Simulation summary

Q: What does DFT-PBEsol give for a hydrogen interstitial in molybdenum (Mo) (in the lowest-energy configuration along its migration path) (remark: this method missed its lab check)?
A: The lowest principal elastic dipole moment (positive sign: defect expands the lattice) is 4.7 eV, the intermediate eigenvalue of the elastic dipole tensor (positive for lattice expansion) is 5.2 eV and the largest principal value of the elastic dipole tensor (positive for lattice expansion) is 5.2 eV.

Task: estimate the DFT-PBEsol result for an iron interstitial in α-quartz silica (P3$_{2}$21, No. 154) (in the lowest-energy configuration along its migration path) (remark: the supercell may bias an open shell's anisotropy; not checked against measurements).
Answer: minimum principal component of the elastic dipole tensor, charge state +1, Fermi level at the valence band maximum (positive for expansion) 0.5 eV, second-largest principal value of the elastic dipole tensor P$_{ij}$ at q = +1 with the Fermi level at the valence band edge (positive sign for expansion) 1.0 eV and largest principal elastic dipole component, q = +1, Fermi level referenced to and set at the VBM (positive sign for lattice dilation) 4.1 eV

Task: estimate the DD-r2SCAN result for a nitrogen substitutional on oxygen complexed with a hydrogen interstitial in monoclinic gallium oxide (lowest-energy configuration for each charge state) (remark: not checked against measurements).
Answer: algebraically smallest eigenvalue of P$_{ij}$, the elastic dipole tensor, in the 0 charge state (positive if the crystal expands) 2.2 eV, median of the three elastic dipole tensor eigenvalues for the defect with charge 0 (positive when the crystal tends to expand) 4.3 eV and largest eigenvalue of the defect force-dipole tensor at charge 0 (positive when the defect expands the lattice) 5.5 eV

Q: What does DFT-r2SCAN give for interstitial Ga in HfZrO4 (Pc) (an ordered alloy, in the lowest form on its migration path) (remark: a rival form or path lies close; not checked against measurements)?
A: The minimum principal component of the elastic dipole tensor, charge state +1, Fermi level at the valence band maximum (positive for expansion) is 15.4 eV, the second-largest principal value of the elastic dipole tensor P$_{ij}$ at q = +1 with the Fermi level at the valence band edge (positive sign for expansion) is 17.4 eV and the largest principal elastic dipole component, q = +1, Fermi level referenced to and set at the VBM (positive sign for lattice dilation) is 20.5 eV.

Q: What does DFT-HSE06 give for a boron substitutional on silicon complexed with a carbon substitutional on nitrogen in β-silicon nitride (lowest-energy configuration for each charge state) (remark: the supercell may bias an open shell's anisotropy; not checked against measurements)?
A: The minimum principal component of the elastic dipole tensor, charge state -1, Fermi level at the valence band maximum (positive for expansion) is -9.7 eV, the second-largest principal value of the elastic dipole tensor P$_{ij}$ at q = -1 with the Fermi level at the valence band edge (positive sign for expansion) is -3.3 eV and the largest principal elastic dipole component, q = -1, Fermi level referenced to and set at the VBM (positive sign for lattice dilation) is -2.1 eV.

Q: What does DFT-HSE06 give for a hydrogen interstitial in theta-alumina (C2/m, No. 12) (lowest-energy configuration for each charge state) (remark: not checked against measurements)?
A: The minimum principal component of the elastic dipole tensor, charge state +1, Fermi level at the valence band maximum (positive for expansion) is -0.9 eV, the second-largest principal value of the elastic dipole tensor P$_{ij}$ at q = +1 with the Fermi level at the valence band edge (positive sign for expansion) is 3.5 eV and the largest principal elastic dipole component, q = +1, Fermi level referenced to and set at the VBM (positive sign for lattice dilation) is 6.2 eV.

Task: estimate the DD-r2SCAN result for interstitial N next to interstitial O in 4H-SiC (P63mc) (in its lowest form at each charge) (remark: not checked against measurements).
Answer: minimum principal component of the elastic dipole tensor, charge state +1, Fermi level at the valence band maximum (positive for expansion) 10.2 eV, second-largest principal value of the elastic dipole tensor P$_{ij}$ at q = +1 with the Fermi level at the valence band edge (positive sign for expansion) 15.3 eV and largest principal elastic dipole component, q = +1, Fermi level referenced to and set at the VBM (positive sign for lattice dilation) 51.2 eV

Task: estimate the DFT-PBEsol result for interstitial Co in wurtzite AlN (P63mc) (in the lowest form on its migration path) (remark: the supercell may bias an open shell's anisotropy; not checked against measurements).
Answer: minimum principal component of the elastic dipole tensor, charge state +1, Fermi level at the valence band maximum (positive for expansion) 8.8 eV, second-largest principal value of the elastic dipole tensor P$_{ij}$ at q = +1 with the Fermi level at the valence band edge (positive sign for expansion) 8.8 eV and largest principal elastic dipole component, q = +1, Fermi level referenced to and set at the VBM (positive sign for lattice dilation) 12.1 eV

Q: What does DFT-HSE06 give for a cobalt interstitial in monoclinic hafnium oxide (in the lowest-energy configuration along its migration path) (remark: a rival form or path lies close; the supercell may bias an open shell's anisotropy; not checked against measurements)?
A: The minimum principal component of the elastic dipole tensor, charge state +2, Fermi level at the valence band maximum (positive for expansion) is 1.0 eV, the second-largest principal value of the elastic dipole tensor P$_{ij}$ at q = +2 with the Fermi level at the valence band edge (positive sign for expansion) is 7.9 eV and the largest principal elastic dipole component, q = +2, Fermi level referenced to and set at the VBM (positive sign for lattice dilation) is 13.1 eV.

Q: What does DFT-r2SCAN give for a cobalt interstitial in diamond (carbon) (in the lowest-energy configuration along its migration path) (remark: a rival form or path lies close; this method missed its lab check)?
A: The minimum principal component of the elastic dipole tensor, charge state +1, Fermi level at the valence band maximum (positive for expansion) is 29.5 eV, the second-largest principal value of the elastic dipole tensor P$_{ij}$ at q = +1 with the Fermi level at the valence band edge (positive sign for expansion) is 39.8 eV and the largest principal elastic dipole component, q = +1, Fermi level referenced to and set at the VBM (positive sign for lattice dilation) is 54.6 eV.

Q: What does DFT-HSE06 give for a boron interstitial in indium phosphide (InP) (in the lowest-energy configuration along its migration path) (remark: a rival form or path lies close; the same calculation in r2SCAN missed its lab check)?
A: The minimum principal component of the elastic dipole tensor, charge state +1, Fermi level at the valence band maximum (positive for expansion) is 6.9 eV, the second-largest principal value of the elastic dipole tensor P$_{ij}$ at q = +1 with the Fermi level at the valence band edge (positive sign for expansion) is 6.9 eV and the largest principal elastic dipole component, q = +1, Fermi level referenced to and set at the VBM (positive sign for lattice dilation) is 12.0 eV.

Task: estimate the DD-r2SCAN result for a nickel substitutional on yttrium in cubic yttrium oxide (Ia$\bar{3}$, No. 206) (lowest-energy configuration for each charge state) (remark: the supercell may bias an open shell's anisotropy; not checked against measurements).
Answer: minimum principal component of the elastic dipole tensor, charge state -1, Fermi level at the valence band maximum (positive for expansion) -8.5 eV, second-largest principal value of the elastic dipole tensor P$_{ij}$ at q = -1 with the Fermi level at the valence band edge (positive sign for expansion) -8.5 eV and largest principal elastic dipole component, q = -1, Fermi level referenced to and set at the VBM (positive sign for lattice dilation) -4.0 eV